Calculated properties

| Formula | Space group | System | Theory | Surface energy γ [J/m2] |
|---|---|---|---|---|
| Na$_{3}$Ca$_{3}$AlP$_{4}$ | P6$_{3}$mc | (10-10) surface plane, outermost layer Ca, subsurface 2 Na | r²SCAN | 0.55 |
| Sr$_{2}$MnGaO$_{5}$ | Ima2 | (1 1 0) surface plane, outermost layer half a plane of Mn, subsurface SrO | r2SCAN+U | 1.30 |
| antifluorite distrontium silicide | - | (1 1 0) surface plane, outermost layer Sr$_{2}$Si, subsurface Sr$_{2}$Si | r²SCAN | 0.65 |
| Sr$_{2}$SnS$_{5}$ | P2$_{1}$2$_{1}$2 | (0 4 1) surface plane, outermost layer S (out of SnS$_{5}$), subsurface Sr$_{4}$S$_{3}$, 2 S, SnS$_{4}$ (out of SnS$_{5}$) and Sn | r²SCAN | 0.39 |
| ScGa$_{2}$ | Cmmm | (0 1 0) surface plane, outermost layer Ga, subsurface Sc | r²SCAN | 1.00 |
| barium yttrium oxide (BaY$_{2}$O$_{4}$) | Fd-3m | (1 1 1) surface plane, outermost layer half a plane of Y, subsurface Ba | r²SCAN | 1.23 |
| SrPdSnGe$_{2}$ | I4mm | (1 0 0) surface plane, outermost layer SrPdSnGe$_{2}$, subsurface SrPdSnGe$_{2}$ | r²SCAN | 0.70 |
| calcium tantalum oxynitride (CaTaO$_{2}$N) | Pmc2$_{1}$ | (1 1 0) surface plane, outermost layer O (out of Ca$_{2}$ON), subsurface Ta, ON, Ca$_{2}$N (out of Ca$_{2}$ON) and O | r²SCAN | 1.67 |
| LaCuZnP2 | P3m1 | (11-20) surface, ending in LaCuZnP2 over LaCuZnP2 | r²SCAN | 0.90 |
| La$_{4}$B$_{4}$Br$_{5}$ | C2/m | (1 0 -1) surface plane, outermost layer Br, subsurface LaBr$_{2}$ | r2SCAN+rVV10 | 0.26 |
| Ca$_{12}$Zn$_{5}$In | Immm | (0 1 1) surface plane, outermost layer half a plane of In, subsurface Ca | r²SCAN | 0.68 |
| AgPdAuF6 | P42nm | (110) surface, ending in F over 2 F | r²SCAN | 0.29 |
| LaNiPdSi$_{2}$ | I-4m2 | (0 0 1) surface plane, outermost layer half a plane of La, subsurface Si | r²SCAN | 1.55 |
| orthorhombic barium diphosphate | - | (1 0 1) surface plane, outermost layer Ba, subsurface BaO$_{2}$ and PO$_{3}$ | r²SCAN | 0.72 |
| SrBiS2F | P4/nmm | (100) surface, ending in SrBiS2F over SrBiS2F | r2SCAN+rVV10 | 0.72 |
| chalcopyrite silver thiogallate | - | (1 1 0) surface plane, outermost layer S, subsurface AgGa | r²SCAN | 0.46 |
| GeP3 | R-3m | (10-11) surface, ending in GeP over 2 P | r²SCAN | 0.51 |
| TiGeSi | Cmcm | (0 0 1) surface plane, outermost layer half a plane of TiGeSi, subsurface TiGeSi | r²SCAN | 1.52 |
| beta-lanthanum | - | (1 1 1) surface plane, outermost layer La, subsurface La | r²SCAN | 0.73 |
| RuMo$_{2}$S$_{4}$ | P-1 | (0 0 1) surface plane, outermost layer S, subsurface S and Ru | r²SCAN | 0.29 |
| C18H10CuN4O4 | P-1 | (01-2) surface, ending in H (out of OH2) over H, C, OH (out of OH2) and NH | r2SCAN+rVV10 | 0.26 |
| BaPd$_{2}$Si$_{2}$ | Cmcm | (1 1 0) surface plane, outermost layer 2 Si, subsurface BaPd$_{2}$ | r²SCAN | 1.10 |
| Li$_{2}$CuAs | P6$_{3}$/mmc | (0001) surface plane, outermost layer Li, subsurface CuAs | r²SCAN | 0.41 |
| Ca$_{6}$Sb$_{3}$P | P2$_{1}$/c | (1 0 -1) surface plane, outermost layer Ca, subsurface Ca and Ca | r2SCAN+rVV10 | 0.70 |